Q: What does transition-state theory on rev-vdW-DF2//r²SCAN+rVV10 give for the reaction Mo(MeCp)(CO)2(NO) → O* + C8H7MoNO2* (Mo(MeCp)(CO)2(NO) = dicarbonyl(methylcyclopentadienyl)(nitrosyl)molybdenum) at a full inhibitor layer of (dimethylamino)trimethylsilane (bound by SiMe3(NMe2) → SiC5H14N* + ½ H2; 2.0 per nm²), less one molecule per cell, on clean (110) facet of Mo (10 Pa gas pressure, 1.54 nm² cell) (remark: not checked against measurements; an unconfirmed saddle; with estimated vibrations)?
A: The base-10 logarithm of the per-site net rate in s⁻¹ at 150 °C, assuming no competing reactions is 4.2, the base-10 logarithm of the per-site net rate in s⁻¹ at 250 °C, assuming no competing reactions is 4.2 and the base-10 logarithm of the per-site net rate in s⁻¹ at 350 °C, assuming no competing reactions is 4.1.

Q: What does transition-state theory on optB88-vdW//r²SCAN+rVV10 give for the reaction O-H* + Ru(EtCp)2 → O-Ru(EtCp)* + EtCpH (Ru(EtCp)2 = bis(ethylcyclopentadienyl)ruthenium) at a full inhibitor layer of butyl(dimethylamino)dimethylsilane (bound by SiMe2(nBu)(NMe2) + H* → SiC6H15* + C2H7N; 0.7 per nm²) on methylated a-SiO2 slab modeling SiOCH, bearing 2.8 Si-CH3 groups and 1.4 OH groups per nm² (10 Pa gas pressure, 1.45 nm² cell) (remark: not checked against measurements; one patch of a glass that a learned potential made; the slab may have a lower form; with estimated vibrations)?
A: The base-10 logarithm of the per-site net rate in s⁻¹ at 150 °C, assuming no competing reactions is -24.1, the base-10 logarithm of the per-site net rate in s⁻¹ at 250 °C, assuming no competing reactions is -18.9 and the base-10 logarithm of the per-site net rate in s⁻¹ at 350 °C, assuming no competing reactions is -15.2.

Task: estimate the transition-state theory on r²SCAN+rVV10 result for the reaction HfCp(NMe2)3 → C11H22HfN3* + H* (by C-H scission; HfCp(NMe2)3 = (cyclopentadienyl)tris(dimethylamido)hafnium) at a full inhibitor layer of 3-hexyne (bound by hexyne → C6H9* + ½ H2; 2.7 per nm²), less one molecule per cell, on clean (111) facet of Cu (10 Pa gas pressure, 1.48 nm² cell) (remark: not checked against measurements; an unconfirmed saddle; assumes that the H is carried off; the inhibitors move aside, over an unknown barrier; with estimated vibrations).
Answer: base-10 logarithm of the per-site net rate in s⁻¹ at 150 °C, assuming no competing reactions -2.5, base-10 logarithm of the per-site net rate in s⁻¹ at 250 °C, assuming no competing reactions -2.6 and base-10 logarithm of the per-site net rate in s⁻¹ at 350 °C, assuming no competing reactions -2.5

Task: estimate the transition-state theory on rev-vdW-DF2//r²SCAN+rVV10 result for the reaction MoCl5 → MoCl4* + Cl* at a full inhibitor layer of butanethiol (bound by BuSH → C4H9S* + H*; 5.1 per nm²), less one molecule per cell, on bare (001) face of TiSi2 in the C54 structure (Strukturbericht notation) (10 Pa gas pressure, 1.57 nm² cell) (remark: not checked against measurements; no saddle was found; the product can fall back, so it assumes a further step that takes 1 s; the products lie above the transition state; the slab has a lower form; with estimated vibrations).
Answer: base-10 logarithm of the per-site net rate in s⁻¹ at 250 °C, assuming no competing reactions -10.4, base-10 logarithm of the per-site net rate in s⁻¹ at 400 °C, assuming no competing reactions -9.7 and base-10 logarithm of the per-site net rate in s⁻¹ at 550 °C, assuming no competing reactions -10.4